DFT results

At the DFT-r2SCAN level, Dy2InGe2 (P4/mbm) shows a real relative permittivity (n² − k²) at 633 nm of -0.12 and an ε2 at 633 nm of 28.

At the DFT-r2SCAN level, Nb4AlB (P4/mcc) shows a real relative permittivity (n² − k²) at 633 nm of 2.6 and an ε2 at 633 nm of 31.

At the DFT-r2SCAN level, TiFeCoNi (Pmmm) shows a real relative permittivity (n² − k²) at 633 nm of 12 and an ε2 at 633 nm of 41.

According to DFT-r2SCAN, SrLa2In3 (P4/mmm) has a real relative permittivity (n² − k²) at 633 nm of -7.0 and an ε2 at 633 nm of 21.